Calculated properties

When Nb2BiAgO6 in No. 25 is calculated with DFT-PBE (remark: doubtful: it includes the strain energy of another functional's geometry), the formation energy is -1.81 eV per atom. When Au5Cu3Sn8 in P2/m is calculated with DFT-PBEsol, the volume is 20.9 Å³ per atom.